Computed values

TASK run on In on As's site near the interface of HfO2 on In-terminated InAs(001), 8.2 Å into the InAs from interface 1, the upper cation-terminated (001) face of InAs against HfO2, at a site bonded to 4 In (remark: one site in one model; one charge is only metastable; includes a wider rearrangement of the stack; not converged with the cell's size; the same calculation in HSE06 missed its lab check) finished: thermodynamic charge transition level ε(+3/+2) referenced to the InAs valence band maximum = -0.51 eV